DFT results

We ran r2SCAN+rVV10 on I4/mmm Ba₄As₂O(001) on top of R3̄m NaYS₂(101̄4) and found that its interfacial work of separation is 0.510 J m-2, its shortest interfacial contact distance is 3.02 Å and its interfacial dipole shift is -0.861 eV.
When F4̄3m GaP(110) on top of Cc Cu₂SiSe₃(010) is calculated with r2SCAN+rVV10, the interfacial work of separation is 1.64 J m-2, the shortest interfacial contact distance is 2.20 Å and the interfacial dipole shift is -0.302 eV.